Computed values

With HISS, we obtain for a (010) slab of GeO4Sr2 (Fddd, No. 70) (10.4 Å film) (remark: doubtful: it includes the strain energy of another functional's geometry) a surface energy of 1.00 J/m².